DFT results

Compound  Symmetry  Case  Method  Result
(100)-oriented LaIr2SnSb surface  P4/nmm  6.6 Å slab  hybrid DFT (HSE06)  electronic DOS in a window of about ±0.2 eV centered on the Fermi energy 0.575 states/eV per atom
Ta2CN  P3m1  -  DFT (r2SCAN)  electronic DOS in a window of about ±0.2 eV centered on the Fermi energy 0.549 states/eV per atom; avg. Fermi velocity vF 3.801 10⁵ m/s